| crystal | space group | system | theory | remark | result |
|---|---|---|---|---|---|
| In₆PAs₃Sb₂ | P-4m2, No. 115 | lead substituting for indium (Pb_In) (next to 4 As), 1 in 12 | mBEEF | - | calculated HOMO-LUMO gap 0.000 eV |
| In₄NPAs₂ | Pm, No. 6 | zinc substituting for indium (Zn_In) (site 1 of 4), 1 in 16 | HSE06 | - | calculated HOMO-LUMO gap 0.000 eV |
| wurtz-stannite MgCu₂SiS₄ | - | rhodium substituting for copper (Rh_Cu), 1 in 8 | HISS | - | calculated HOMO-LUMO gap 2.833 eV; net spin magnetization integrated over the cell 2 μB; largest local spin magnetic moment μ_spin 1.467 μB |
| CaSb | R3m, No. 160 | lead substituting for antimony (Pb_Sb) (site 2 of 2), 1 in 16 | PBEsol | - | calculated HOMO-LUMO gap 0.000 eV |
| arsenopyrite-type RhP₂ | P2₁/c, No. 14 | nickel substituting for rhodium (Ni_Rh), 1 in 12 | r2SCAN+rVV10 | - | calculated HOMO-LUMO gap 0.000 eV |
| Zn2Cr3AlSe8 | R-3m | neutral Cu interstitial, 28-atom cell | r2SCANh | - | calculated HOMO-LUMO gap 0.000 eV; net spin magnetization integrated over the cell 19 μB; largest local spin magnetic moment μ_spin 3.359 μB |
| MgPtO₃ | R3c, No. 161 | copper substituting for magnesium (Cu_Mg), 1 in 8 | DD-RSH-CAM | - | calculated HOMO-LUMO gap 2.957 eV; net spin magnetization integrated over the cell 1 μB; largest local spin magnetic moment μ_spin 0.901 μB |
| CdZn₃S₂Se₂ | Amm2, No. 38 | arsenic substituting for sulfur (As_S) (next to 2 Cd and 2 Zn), 12.5% As | HSE06 | - | calculated HOMO-LUMO gap 0.000 eV |
| 4H-ZnS | P6₃mc, No. 186 | antimony substituting for sulfur (Sb_S) (site 2 of 2), 1 in 16 | HSE06 | - | calculated HOMO-LUMO gap 0.000 eV |
| HgZn₅S₃Te₃ | P3m1, No. 156 | aluminum substituting for zinc (Al_Zn) (site 1 of 5), 1 in 15 | HSE06 | - | calculated HOMO-LUMO gap 0.000 eV |
| PtN₂ | Pa-3, No. 205 | tungsten substituting for platinum (W_Pt), 1 in 8 | r2SCAN+rVV10 | - | calculated HOMO-LUMO gap 0.000 eV |
| Ga₂SeS | - | neutral antisite selenium on the gallium sublattice (Se_Ga) (next to 1 Ga, 1 S and 2 Se) in a sheet, 32-atom cell | HSE06 | - | calculated HOMO-LUMO gap 1.083 eV; net spin magnetization integrated over the cell 1 μB; largest local spin magnetic moment μ_spin 0.403 μB |
| ε-FeSi | P213 | Zr substituting for Fe, 1 in 32 | r2SCAN | doubtful: the moment doesn't fit the electron count, so bands are partly filled on this k-mesh | calculated HOMO-LUMO gap 0.000 eV |
| KAsSe₂ | Cc, No. 9 | iodine substituting for selenium (I_Se) (site 2 of 4), 1 in 16 | HSE06 | - | calculated HOMO-LUMO gap 0.985 eV; net spin magnetization integrated over the cell 1 μB; largest local spin magnetic moment μ_spin 0.253 μB |
| Cd₇SnS₂Se₆ | P1, No. 1 | neutral sulfur vacancy defect (Vac_S) (next to 4 Cd and 2 Sn), 32-atom cell | r2SCAN | - | calculated HOMO-LUMO gap 0.000 eV |
| monoclinic WO₃ | P2₁/c, No. 14 | iridium substituting for tungsten (Ir_W) (site 2 of 2), 1 in 8 | HSE06 | - | calculated HOMO-LUMO gap 0.673 eV |